Simulation summary

m-HfO2, pair made of S at the O position and C at the O position, charge +4, at a 3-fold site of O, C1 symmetry, local vibrational mode: the 3rd highest of 3
functional: HSE06 at r2SCAN's lattice
remark: its lab check passed, but had no case like this; may lie within the host's longitudinal optical band
harmonic wavenumber: 866 cm-1